{"compound": "β-Si3N4(0001) with 6.0 NH2/nm² and 6.0 NH/nm²", "system": "band of the symmetric N-H stretch of NH2 bonded to Si (one mode per cell) at the reacting site before the step N-HfCl3* + NH3 → N-HfCl2(NH2)* + HCl (earlier: HfCl4 binds at N-H and loses Cl as HCl), lateral cell size 1.5 nm²", "method": "r²SCAN+rVV10", "average length of the stretching bonds [Å]": 1.008, "longitudinal interatomic force constant (Cartesian IFC) of the bond [eV/Å²]": 43.0}
{"compound": "monoclinic (P21/c) HfO2 with P on 12.5% of the cation sites and compensating vacancies on 3.12% of the cation sites", "system": "stress-free, one quasi-random Hf27P4O64 cell", "method": "LDA", "remark": "not checked against measurements", "short lattice constant of the pseudocubic cell [Å]": 5.060, "middle pseudocubic lattice parameter [Å]": 5.086, "longest pseudocubic lattice parameter [Å]": 5.250}
{"compound": "ZrO2", "space_group": "P4_2/nmc, #137", "system": "Pt_i defect", "method": "r²SCAN with HSE06 band edges", "remark": "a lower state may be missing; an unsure finite-size correction; such peaks were too low in GaN", "free-to-bound emission peak (radiative electron capture, initial q = +4) [eV]": 1.31}
{"compound": "hydrogen-terminated Ge(110) surface", "system": "reaction SiHCl3(g) + H* → SiHCl2* + HCl(g) (exchange with a surface group; the two bonds swap partners) at a surface Ge atom, 1.36 nm² slab cell", "method": "RPBE//r²SCAN+rVV10", "remark": "not checked against measurements", "reactant adsorption energy (negative if bound) [eV]": 0.15, "energy of the separated products relative to the separated reactants [eV]": 0.92, "reaction energy ΔE, separated reactants → adsorbed products (before desorption) [eV]": 0.95, "ΔE_des of the gaseous product [eV]": -0.04}
{"compound": "amorphous indium zinc oxide with an atomic In:Zn ratio of 1:1", "system": "O atom (bonded to 4 In; 3.33 Å from the defect) at interstitial H (charge +1; as a hydroxyl; nearest metals In at 2.6 Å, Zn at 2.6 Å, In at 2.7 Å, In at 2.9 Å and In at 3.0 Å)", "method": "LAK on r²SCAN geometries", "remark": "such values missed their lab check; a learned potential made the glass; includes a lasting rearrangement of the glass", "¹⁷O NMR quadrupolar coupling parameter C_Q [MHz]": -1.49}
{"compound": "argutite (GeO2)", "system": "B_O defect", "method": "G₀W₀@r²SCAN + r²SCAN relaxation energies", "remark": "an unsure finite-size correction; a charge may not be stable; the host's gap may be too narrow; the carriers probably lie mostly on the host's atoms; not converged with the cell's size; not checked against measurements", "trap level Et − Ev (4+/5+) [eV]": 2.20, "trap level Et − Ev (3+/4+) [eV]": 1.91}
{"compound": "amorphous indium gallium zinc oxide with an atomic ratio of In:Ga:Zn = 1:3:2", "system": "O atom (bonded to 2 Ga and 1 Zn; 2.91 Å from the defect) at interstitial H (charge -1; as H on metal; nearest metals Zn at 1.7 Å, Zn at 1.7 Å, Zn at 2.4 Å, Zn at 3.1 Å and In at 3.1 Å)", "method": "r2SCAN", "remark": "such values missed their lab check; a learned potential made the glass; usually not the lowest form at this charge", "¹⁷O NMR quadrupolar coupling parameter C_Q [MHz]": 5.26, "EFG asymmetry parameter η": 0.60}
{"compound": "the gas-phase reaction MoOF3 + NH3 → MoOF2(NH2) + HF", "method": "transition-state theory on PBE0-D3(BJ)", "remark": "not checked against measurements; the saddle lies below the separated products; the barrier from the reactants' complex may be much higher", "log10 of the reaction frequency per molecule (s⁻¹) in 100 Pa of co-reactant at 200 °C": 1.0, "log10 of the reaction frequency per molecule (s⁻¹) in 100 Pa of co-reactant at 300 °C": 1.2, "log10 of the reaction frequency per molecule (s⁻¹) in 100 Pa of co-reactant at 400 °C": 1.5}
{"compound": "Bi solute atom in the Σ9 (221)/[1-10] symmetric tilt GB of face-centred cubic Au", "system": "one solute per 0.77 nm² of GB, occupying the Au site that is most compressed", "method": "r2SCAN", "remark": "this method missed its lab check", "E_seg vs. substitutional solute in bulk Au (E_seg < 0: segregation favored) [eV]": -0.06}
{"compound": "reduced-density amorphous InGaZnO4 (ρ = 5.53 g cm⁻³)", "system": "O atom (bonded to 1 In, 1 Ga and 2 Zn; 3.47 Å from the defect) at interstitial H (charge +1; as a hydroxyl; nearest metals Zn at 2.4 Å, Zn at 2.5 Å, Zn at 2.7 Å, In at 3.1 Å and Ga at 3.4 Å)", "method": "LAK on r²SCAN geometries", "remark": "such values missed their lab check; a learned potential made the glass; includes a lasting rearrangement of the glass", "¹⁷O NMR quadrupolar coupling parameter C_Q [MHz]": -3.16}
{"compound": "initially clean rutile TiO2(110) with 1.7 adsorbed HBr molecules per nm²", "system": "lateral cell area of 1.15 nm²", "method": "r²SCAN+rVV10", "remark": "from a provisional projection; sensitive to the slab's thickness", "mean ICOHP per Br-Ti bond, added Br with 1 Ti neighbors [eV]": -3.82, "ICOBI_avg (Br–Ti) for added Br with 1 Br–Ti bonds": 0.88}
{"compound": "elementary step Ir(C2H5)F5* + H* → IrF5* + C2H6* on Ir(111)", "method": "harmonic transition-state theory on optB88-vdW//rev-vdW-DF2", "remark": "the same calculation in rev-vdW-DF2 missed its lab check on barriers; the saddle is only one stage's, and another may be higher; DFT didn't follow the whole path; further bonds break past the saddle", "log10 of the forward rate constant in s⁻¹ at 200 °C, per site at unit coverages": 0.8, "log10 of the forward rate constant in s⁻¹ at 300 °C, per site at unit coverages": 2.9, "log10 of the forward rate constant in s⁻¹ at 400 °C, per site at unit coverages": 4.4, "log10 of the reverse rate coefficient in s⁻¹ per surface site at 300 °C, for unit coverages of the reacting species": 1.0}